Calculated properties

Within GGA-PBEsol, yttrium substituting for tungsten in huanzalaite (MgWO₄) (substitution level 1/8) (remark: doubtful: two programs disagree under PBEsol) is found to have a substitutional energy of 4.64 eV.